Computed values

r2SCAN run on orthorhombic gallium monoxide (space group Pbca) finished: calculated least direct gap = 2.38 eV
linear response in PBEsol run on tetragonal ScNb₄C₄H (space group I4/m) finished: electron-phonon coupling λ = 0.65